Simulation summary

When the inverse perovskite Nd3InN (100) surface is calculated with r2SCAN meta-GGA, the specific surface energy is 1.0 J m-2. We ran r2SCAN meta-GGA on stannite-type copper zinc germanium sulfide and found that its phonon thermal conductivity κph in the direction where it is highest, from the Boltzmann equation with r2SCAN at 300 K is 9.61 W/mK and its r2SCAN isotope effect P = (κ_pure − κ_nat)/κ_nat on the lattice thermal conductivity at 300 K is 1.14 %. We ran Ziman's formula (on r2SCAN's electron-phonon coupling, with PBEsol's spin-orbit correction) on scandium lead sulfide (Sc3PbS) (Cmcm) and found that its temperature coefficient of the phonon-limited resistivity at 300 K (r2SCAN, with any spin-orbit correction) is 0.355 % per K. When the (111) surface plane of sodium calcium phosphide (NaCaP) (F-43m) is calculated with r2SCAN meta-GGA (remark: may be polar), the specific surface energy is 0.6 J m-2.